Computed values

With GGA-PBE, we obtain for BaEu2SiO5 [I4/mcm, tetragonal] a ρ_calc of 6.76 g/cm³ and an atomisation energy per atom of 5.77 eV/atom.
Calculations on Co3MnO4 [I-42m, tetragonal] with r2SCAN+U yield a ρ_calc of 5.05 g/cm³ and a signed distance to the hull of all other phases (positive above) of 9 meV atom⁻¹.
Calculations on β-FeSe [P4/nmm, tetragonal] with r2SCAN+rVV10 yield a ρ_calc of 5.33 g/cm³ and an atomisation energy per atom of 4.20 eV/atom. Experiment gives it a density of 6.7 g/cm³ (300 K) and a cohesive energy of 707 kJ/mol (heats of formation).
With HSE, we obtain for NaCu3Te2 [R-3m, rhombohedral] a computed lowest direct bandgap of 1.04 eV.
Calculations on Sc2S3 [Fddd] (start: r²SCAN) with GW (G0W0 from r2SCAN) yield a computed VBM–CBM gap of 2.50 eV. When it is measured, the band gap is 2.8 eV.
Calculations on TiAs2 [P4/nmm] with r²SCAN yield a modulus of rigidity (G) of 39 GPa and a Young's modulus (Y) of 106 GPa.
With r²SCAN, we obtain for SrHF [P4/nmm, tetragonal] a ΔH_f of -2.40 eV/atom.
With GGA-PBEsol, we obtain for LuRe2OsSi2 [Amm2, orthorhombic] a magnetization M of 0.00 μB/atom.
With HSE, we obtain for Cd3B2O4F4 [C2, monoclinic] a computed VBM–CBM gap of 4.70 eV.
Calculations on HoOsBeB [P2_12_12_1, orthorhombic] with GGA-PBE yield a ΔH_f of -0.46 eV/atom.
Calculations on Lu2FeGa6 [Fm-3m] with GGA-PBE yield a maximum local moment m_max of 1.55 μB, a J_s of 0.00 T, an unsigned degree of spin polarisation at E_F of 0.0 % and an E(lowest non-FM order) − E(FM) of -6 meV per magnetic atom.
Calculations on RbZn2Sb2 [I4/mmm, tetragonal] with r2SCAN+rVV10 yield a ρ_calc of 5.42 g/cm³, a signed distance to the hull of all other phases (positive above) of -8 meV atom⁻¹, an atomisation energy per atom of 2.29 eV/atom and a density of states at the Fermi level of 0.20 per eV per atom.
With G0W0 with spin-orbit coupling, we obtain for NaBS2O8 [P1, triclinic] a computed VBM–CBM gap of 10.21 eV.
Calculations on tetragonal spinel CuRh2O4 with HSE yield a computed lowest direct bandgap of 1.57 eV and a ρ_calc of 7.36 g/cm³.
With r2SCAN+U, we obtain for Fe3CrO6 [R3, rhombohedral] a magnetization M of 0.20 μB/atom.
Calculations on Th4VS5 [R-3m] with r²SCAN yield an average volume per atom of 21.9 Å^3/atom.
With GGA-PBE, we obtain for TiNiAs [Pnma, orthorhombic] a ρ_calc of 7.23 g/cm³, an atomisation energy per atom of 5.11 eV/atom and a density of states at the Fermi level of 0.76 per eV per atom.
Calculations on Hf2Pd3 [P4/mmm, tetragonal] with PET-MAD, harmonic (on a structure that the potential relaxed and DFT didn't) yield a lowest Γ-point optical phonon frequency from a machine-learned potential (negative if imaginary) of 28 cm-1, a ML-potential frequency of the top Gamma-point phonon excluding the LO shift of 186 cm-1, a lowest cell-doubling zone-boundary phonon frequency (MLIP, imaginary modes shown as negative) of 17 cm-1, a MLIP minimum phonon frequency ω_min (negative if imaginary, otherwise 0) of 0 cm-1, a highest phonon frequency from a machine-learned interatomic potential of 197 cm-1 and a mean phonon frequency ⟨ω⟩ (MLIP) of 119 cm-1.
With GGA-PBE, we obtain for YbHgF4 [I4_1/amd, tetragonal] a ΔH_f of -2.69 eV/atom.
Calculations on Li2CuSb [F-43m, cubic] with HSE yield a computed lowest direct bandgap of 1.85 eV.
With r²SCAN, we obtain for Ti2Ta2VC5 [I4/mmm, tetragonal] an average volume per atom of 10.4 Å^3/atom.
Calculations on Sr4Fe4O11 [C2/m, monoclinic] with r2SCAN+U yield a ρ_calc of 5.32 g/cm³.
Calculations on ordered Na0.25Li0.75N [Pmmm, orthorhombic] with r²SCAN yield an average volume per atom of 10.8 Å^3/atom.
With GGA-PBE, we obtain for NaAlGe(001) [P4/nmm, tetragonal] a specific surface energy of 0.21 J/m².